Q: What does ωB97M-V//r2SCAN+rVV10 give for the reaction acetone → C3H5O* + H* (as an enolate) on OH-terminated amorphous HfO2 (6.7 OH nm⁻²) (1.19 nm² cell) (remark: r2SCAN+rVV10 missed its lab check on barriers; one patch of a glass that a learned potential made)?
A: The activation barrier (from the adsorbed state) is 1.04 eV and the transition-state energy (relative to the separated reactants) is -0.07 eV.

Task: estimate the optB88-vdW//r2SCAN+rVV10 result for the reaction [C3H7O]* + MoO2Cl2 → Cl* + [C3H7O]MoO2Cl at a full inhibitor layer of isopropanol (bound by iPrOH → C3H7O* + ½ H2; 5.0 per nm²) on clean TiN (100) facet (1.78 nm² cell) (remark: not checked against measurements).
Answer: reaction energy (from the separated reactants to the separated products) 0.21 eV

Task: estimate the HSE06-D3(BJ)//r2SCAN+rVV10 result for bis(cyclopentadienyl)nickel adsorbed on methylated amorphous SiO2 (a model of SiOCH), with 2.8 Si-CH3 and 1.4 OH per nm² (1.45 nm² cell) (remark: not checked against measurements; one patch of a glass that a learned potential made; the slab may have a lower form).
Answer: molecular adsorption energy (negative if bound) -0.70 eV